Simulation summary

With DFT-r2SCAN, we obtain for a substitutional Ga dopant (Ga(Si)) in diamond cubic elemental silicon [#227] (remark: may be far off, from a poor partition) a Bader charge on Ga for defect charge state q = 0 of 0.16 e and a Bader charge on Ga for defect charge state q = -1 of 0.16 e.

With r²SCAN+rVV10, we obtain for a top Ga atom (originally bonded to 3 F and 2 O) on β-Ga2O3(010) slab with a fluorinated surface holding 11.6 F per nm² (1.37 nm² cell) (remark: the surface is metastable, as it has a lower form) a Bader net atomic charge (NAC) of Ga of 2.11 e and a length of the shortest bond between Ga and a surface atom of 1.85 Å.

Calculations on a Ga substitutional on Si (Ga(Si)) in sinoite (disilicon dinitride oxide) with DFT-r2SCAN yield a Bader charge on Ga for defect charge state q = -1 of 1.84 e and a Bader charge on Ga for defect charge state q = -3 of 1.22 e.

With DFT-r2SCAN, we obtain for a Ga substitutional on Hf (Ga(Hf)) in hafnium zirconate [#2] (an ordered alloy) a Bader charge on Ga for defect charge state q = -1 of 2.01 e.

With r²SCAN+rVV10, we obtain for the added Ga atom (originally bonded to 6 F) carrying 3 CH3 (the surface has 3 F fewer) on GaF3(01-12) with one added GaF3 unit (2.01 nm² cell) (remark: a state may be metastable) a Bader net atomic charge (NAC) of Ga of 1.43 e, a total ligand charge from Bader analysis of -0.98 e, a Ga atom outward displacement of 1.29 Å, a length of the shortest bond between Ga and a surface atom of 1.98 Å and a remaining surface coordination of the Ga atom, ligands excluded of 1.

Calculations on a top Ga atom (originally bonded to 3 N and 2 Cl) on GaN(0001), with three Cl for every four top Ga atoms (1.05 nm² cell) with r²SCAN+rVV10 (remark: the polar slab has an unscreened field) yield a Bader net atomic charge (NAC) of Ga of 1.68 e and a length of the shortest bond between Ga and a surface atom of 1.95 Å.